First-principles data

gaseous MoO2HCl, name: chlorohydridodioxomolybdenum by binary-encounter-Bethe (BEB) theory on G0W0 levels//ωB97X-D3(BJ) (remark: not checked against measurements) -> total electron ionization cross section at 200 eV 8.81 Å², total electron ionization cross section at 500 eV 5.37 Å², total electron ionization cross section at 1000 eV 3.30 Å²
gaseous NbF4Cl, name: chlorotetrafluoroniobium by binary-encounter-Bethe (BEB) theory on G0W0 levels//ωB97X-D3(BJ) (remark: not checked against measurements) -> total electron ionization cross section at 200 eV 10.1 Å², total electron ionization cross section at 500 eV 6.50 Å², total electron ionization cross section at 1000 eV 4.10 Å²
gaseous B(CF3)3, name: tris(trifluoromethyl)borane by binary-encounter-Bethe (BEB) theory on G0W0 levels//ωB97X-D3(BJ) (remark: not checked against measurements) -> total electron ionization cross section at 200 eV 14.8 Å², total electron ionization cross section at 500 eV 9.92 Å², total electron ionization cross section at 1000 eV 6.36 Å²
gaseous MoO2FCl, name: chlorofluorodioxomolybdenum by binary-encounter-Bethe (BEB) theory on G0W0 levels//ωB97X-D3(BJ) (remark: not checked against measurements) -> total electron ionization cross section at 200 eV 9.46 Å², total electron ionization cross section at 500 eV 5.91 Å², total electron ionization cross section at 1000 eV 3.68 Å²
gaseous POF, name: fluorooxophosphorus by binary-encounter-Bethe (BEB) theory on G0W0 levels//ωB97X-D3(BJ) (remark: not checked against measurements) -> total electron ionization cross section at 200 eV 4.63 Å², total electron ionization cross section at 500 eV 2.91 Å², total electron ionization cross section at 1000 eV 1.81 Å²
gaseous CF3CH2CH3, name: 1,1,1-trifluoropropane by binary-encounter-Bethe (BEB) theory on G0W0 levels//ωB97X-D3(BJ) (remark: not checked against measurements) -> total electron ionization cross section at 200 eV 8.99 Å², total electron ionization cross section at 500 eV 5.72 Å², total electron ionization cross section at 1000 eV 3.58 Å²
gaseous TeOF3, name: trifluorooxotellurium by binary-encounter-Bethe (BEB) theory on G0W0 levels//ωB97X-D3(BJ) (remark: not checked against measurements) -> total electron ionization cross section at 200 eV 7.75 Å², total electron ionization cross section at 500 eV 5.01 Å², total electron ionization cross section at 1000 eV 3.16 Å²
gaseous ZrF3Cl, name: chlorotrifluorozirconium by binary-encounter-Bethe (BEB) theory on G0W0 levels//ωB97X-D3(BJ) (remark: not checked against measurements) -> total electron ionization cross section at 200 eV 8.93 Å², total electron ionization cross section at 500 eV 5.66 Å², total electron ionization cross section at 1000 eV 3.54 Å²
gaseous NbF5(OMe2), name: (dimethyl ether)pentafluoroniobium by binary-encounter-Bethe (BEB) theory on G0W0 levels//ωB97X-D3(BJ) (remark: not checked against measurements) -> total electron ionization cross section at 200 eV 15.1 Å², total electron ionization cross section at 500 eV 9.74 Å², total electron ionization cross section at 1000 eV 6.13 Å²